First-principles data

DFT (PBEsol) run on titanium tin platinum selenide (TiSn2Pt2Se10), V_Se (q = 0) (next to 1 Sn and 2 Ti) in a sheet, 30-atom supercell finished: work function = 4.82 eV
hybrid DFT (HSE06) run on intermetallic Ti5Ta in P-62m, (10-10) facet, film 13.0 angstroms in thickness finished: work function = 3.17 eV
DFT (PBEsol) run on iridium cobalt germanide (IrCoGe4) in P4/mmm, (1 0 1) facet, film 10.0 angstroms in thickness finished: work function = 4.78 eV
hybrid DFT (HSE06) run on intermetallic Mg4IrPtAl2 in P-6m2, (11-20) facet, film 4.3 angstroms in thickness finished: work function = 3.65 eV
WC run on intermetallic NbMo in Pm-3m, (1 1 0) facet, film 6.8 angstroms in thickness finished: work function = 4.24 eV
hybrid DFT (HSE06) run on intermetallic VIr2Zn in P4/mmm, (1 1 0) facet, film 7.9 angstroms in thickness finished: work function = 4.96 eV
DFT (LDA) run on Pt2S4Te2V in C2/m, freestanding sheet, 1L (remark: doubtful: the cells may differ in a second way, such as a distortion that only some of them made, so their differences needn't come from the stated change) finished: work function = 5.25 eV
SG4 run on Hf4ZrC5 in I4/m, (110) surface, 20.7 Å film finished: work function = 3.63 eV
hybrid DFT (HSE06) run on intermetallic Ru2CoNi3 in P3m1, (11-20) facet, film 7.8 angstroms in thickness (remark: doubtful) finished: work function = 4.18 eV
DFT (LDA) run on intermetallic V11Co in Immm, (0 0 1) facet, film 12.3 angstroms in thickness finished: work function = 5.12 eV
LDA+SOC run on hafnium zirconium titanium sulfide (HfZrTiS6), Cl_S (next to 2 Hf and 1 Zr) in a sheet, x_Cl = 8.33% (remark: doubtful) finished: work function = 5.57 eV
hybrid DFT (HSE06) run on intermetallic Ta4FePt in P4/mcc, (1 0 1) facet, film 3.9 angstroms in thickness finished: work function = 4.16 eV
DFT (PBEsol) run on intermetallic Y5AuCu4 in P4/mmm, (1 0 1) facet, film 10.2 angstroms in thickness finished: work function = 3.54 eV
DFT (PBEsol) run on intermetallic BaMgGa3 in I-4m2, (1 0 0) facet, film 13.5 angstroms in thickness finished: work function = 3.48 eV
r2SCAN+SOC run on RhPtGe2 in Pmn21, (010) surface, 16.6 Å film finished: work function = 4.81 eV
DFT (r2SCAN) run on intermetallic MgSc2Pd4Sn in R-3m, (11-20) facet, film 9.1 angstroms in thickness finished: work function = 3.92 eV
DFT (PBEsol) run on lanthanum oxide (LaO2) in P-1, (0 1 0) facet, film 12.7 angstroms in thickness finished: work function = 3.65 eV
DFT (r2SCAN) run on Zr3GaN in Cmcm, (110) surface, 12.9 Å film finished: work function = 3.31 eV
DFT (r2SCAN) run on intermetallic PdAu3Sn6 in P3m1, (11-20) facet, film 9.0 angstroms in thickness finished: work function = 4.47 eV
SOGGA run on MnCoPtGa, (110) film, about 8 Å thick, with Ni for the outermost Co finished: work function = 4.74 eV
DFT (r2SCAN) run on Mg7Sn in I4/mmm, (100) surface, 8.9 Å film finished: work function = 3.76 eV
DFT (r2SCAN) run on intermetallic Pd4Ag3, (101) thin film, ~8 Å thick ({771} of the parent cubic lattice), outermost Ag replaced by Au finished: work function = 4.80 eV
SCAN+rVV10 run on CaCu2Al, (11-20) film, about 10 Å thick, with Sn for the outermost Al finished: work function = 4.11 eV
DFT (PBEsol) run on ZrPdAg in I4mm, (110) surface, 9.8 Å film finished: work function = 4.29 eV